DFT (PBEsol) gives MgAgAuSn in F-43m, no. 216 a heat of formation of -0.24 eV/atom.
DFT (LDA) predicts that InBN2 in Cmm2 (remark: doubtful: it includes the strain energy of another functional's geometry) has a heat of formation of -0.15 eV/atom.
WC predicts that Sc2GaAlO6 in Cm (remark: doubtful: it includes the strain energy of another functional's geometry) has a heat of formation of -2.93 eV/atom.
optB86b-vdW predicts that Mo3SnS8 in Imm2, no. 44 (remark: doubtful: it includes the strain energy of another functional's geometry) has a heat of formation of -0.71 eV/atom.
DFT (PBE) predicts that NbWSe2Te2 in P-6m2, no. 187 (remark: doubtful: it includes the strain energy of another functional's geometry) has a heat of formation of -0.43 eV/atom.
rVV10 gives Sn6C5Ge in P3m1, no. 156 a heat of formation of 0.76 eV/atom.
PBE+D4 predicts that GaAl3Sb2As2 in Amm2, no. 38 has a heat of formation of -0.22 eV/atom.
DFT (PBE) predicts that HfZr5O6 in P-6, no. 174 (remark: doubtful: it includes the strain energy of another functional's geometry) has a heat of formation of -2.69 eV/atom.